At the DFT-HSE06 level, ordered MgTe0.5Se0.5 in I-42d shows a calculated Eg (direct) of 3.27 eV.
According to DFT-HSE06, Cu2LiPS4 in Pmn2_1 has a calculated Eg (direct) of 2.85 eV.